Computed values

* HfO2 (Pca21), interstitial O, net spin 0 μB at charge 0 and 1 μB at charge -1: DD-r²SCAN (remark: a lower electronic state was found; one charge is never the lowest (negative U); from an extrapolated curve; such values missed their lab check) relaxation energy (charge -1, from the geometry of charge 0) 4.18 eV, Huang Rhys factor (charge -1, from the geometry of charge 0) 110